r²SCAN predicts that the F-43m ZnSe host with copper incorporated at 3.12% of the zinc lattice positions (6.9×10²⁰ cm⁻³) (periodic charge-neutral doping, pristine r2SCAN lattice constants, SOC not included) (remark: not checked against measurements; its carriers are neither clearly free nor bound; the valence band edge is ill-defined) has an average energy of the majority-spin Cu d-derived valence-band level, referenced to the valence band maximum of -0.21 eV, a bottom of the majority-spin Cu d level in the valence band (above the valence band edge) of -0.52 eV, a top of the Cu d level in the VB, majority spin, relative to the VBM of -0.06 eV, a fractional occupation of the majority-channel Cu d level in the valence band of 100 % and a share on Cu of the majority-spin Cu d level in the valence band of 33 %.